[TM] HfTiNb2Ge2 in I4mm: electronic DOS in a window of about ±0.2 eV centered on the Fermi energy = 0.516 states/eV per atom
[r2SCAN+SOC] TiRu6Al5 in Cmmm, (010)-oriented surface, 12.7 Å slab: electronic DOS in a window of about ±0.2 eV centered on the Fermi energy = 0.816 states/eV per atom
[PBEsol] TiRh5Zn2 in I4/mmm: electronic DOS in a window of about ±0.2 eV centered on the Fermi energy = 0.559 states/eV per atom, isotropic shear modulus μ (Hill approximation) = 107.2 GPa, VRH Young's modulus = 277.6 GPa, second-order elastic constant C11 = 349.2 GPa, second-order elastic constant C12 = 148.9 GPa, second-order elastic constant C13 = 188.3 GPa
[BLYP] TiRh8, film with its surfaces parallel to the (110) planes, approximately 11 Å thick, {100} in cubic notation, with ruthenium replacing the outermost rhodium: electronic DOS in a window of about ±0.2 eV centered on the Fermi energy = 1.379 states/eV per atom
[MVS] BaSbAs in P3m1, (11-20)-oriented surface, 14.4 Å slab: electronic DOS in a window of about ±0.2 eV centered on the Fermi energy = 0.430 states/eV per atom
[optB88-vdW] ScAuAg in P4/nmm: electronic DOS in a window of about ±0.2 eV centered on the Fermi energy = 0.338 states/eV per atom
[r2SCAN+D3(BJ)-ATM] Ta3Nb5 in P4/mmm: electronic DOS in a window of about ±0.2 eV centered on the Fermi energy = 1.365 states/eV per atom
[TM] Y6C2PS3 in C2/m, (010) surface, 11.3 Å film: electronic DOS in a window of about ±0.2 eV centered on the Fermi energy = 0.491 states/eV per atom